NiAs-type zirconium monotelluride (P63/mmc), (11-20)-oriented surface, 7.5 Å film; PET-OMAD-S (machine-learned potential); surface energy: 0.9 J/m²
Sn2STe (R-3m), Se substitutional on S (SeS), 1 in 7; PBEsol; substitution energy: 0.0 eV
HfZrC2 (P4/mmm), O substituting for C (next to 2 Hf and 4 Zr), 12.5% O; r²SCAN; density of states within about 0.4 eV of the Fermi level: 0.185 states/eV per atom
kesterite-type CZTS, neutral antisite Sn on the S sublattice (SnS), 32-atom cell, from the pure elements; PBE; formation energy: 2.2 eV